Simulation summary

- unpassivated (110) face of rutile-structured SnO2, ordered monolayer of the alcohol C12H26O (R-OH → RO* + H*, R = dodecyl, H* on a surface anion), 2.33 molecules per nm², 1 per cell: rev-vdW-DF2 (remark: sensitive to the slab's thickness) tail gauche bond count 0 per cell, average number of bonds formed with the substrate 1 per molecule, molecule–substrate bond length d(O–Sn) 2.05 Å
- bare tetragonal SrTiO3(001), SrO-ended, ordered monolayer of the alcohol C8H18O (R-OH → RO* + H*, R = octyl, H* on a surface anion), 4.95 molecules per nm², 3 per cell: rev-vdW-DF2 tail gauche bond count 0 per cell, average number of bonds formed with the substrate 2 per molecule, mean molecule–substrate oxygen–strontium bond distance 2.56 Å